Calculated properties

With DFT (PBEsol), we obtain for the (101) surface of BaFe2P2 (space group I4/mmm) (3.6 Å film) (remark: doubtful) an electron affinity (EA) of 4.27 eV.